Calculated properties

Within r²SCAN+D4, V₃SbTe₂ [No. 63] is found to have a magnetic moment of 0.00 μ_B/atom.